At the DD-RSH-CAM with spin-orbit coupling level, zirconium selenite (Zr(SeO3)2) (space group R-3) shows a calculated DD-RSH-CAM minimum direct gap minus fundamental gap of 0.66 eV.
According to DD-RSH-CAM with spin-orbit coupling, Li5MgZnAs3 (space group P3m1) has a calculated DD-RSH-CAM minimum direct gap minus fundamental gap of 0.00 eV.
According to DD-RSH-CAM, vanadium dioxyfluoride (VO2F) (space group Cc) has a calculated DD-RSH-CAM minimum direct gap minus fundamental gap of 0.01 eV.
According to DD-RSH-CAM with spin-orbit coupling, LiBiGeS4 (space group P4/nnc) has a calculated DD-RSH-CAM minimum direct gap minus fundamental gap of 0.03 eV.
According to DD-RSH-CAM with spin-orbit coupling, LiCaCuSiS4 (space group Pc) has a calculated DD-RSH-CAM minimum direct gap minus fundamental gap of 0.00 eV.
At the DD-RSH-CAM with spin-orbit coupling level, Ba7Cd2Zn4Hf4O21 (space group C2/m) shows a calculated DD-RSH-CAM minimum direct gap minus fundamental gap of 0.70 eV.
According to DD-RSH-CAM with spin-orbit coupling, Cs6Ni3As2P4 (space group Cmcm) has a calculated DD-RSH-CAM minimum direct gap minus fundamental gap of 0.21 eV.
According to DD-RSH-CAM with spin-orbit coupling, HfSnO4 (space group Pmn21) has a calculated DD-RSH-CAM minimum direct gap minus fundamental gap of 0.00 eV.
According to DD-RSH-CAM with spin-orbit coupling, Zr3SeS5 (space group Pnma) has a calculated DD-RSH-CAM minimum direct gap minus fundamental gap of 0.16 eV.
At the DD-RSH-CAM with spin-orbit coupling level, BeGa4S7 (space group C2) shows a calculated DD-RSH-CAM minimum direct gap minus fundamental gap of 0.00 eV.
According to DD-RSH-CAM with spin-orbit coupling, Ge3P4 (space group I-42m) has a calculated DD-RSH-CAM minimum direct gap minus fundamental gap of 0.53 eV.
According to DD-RSH-CAM with spin-orbit coupling, ordered Cs0.5Li0.5BeI1.5Br0.5Cl (space group P1) has a calculated DD-RSH-CAM minimum direct gap minus fundamental gap of 0.06 eV.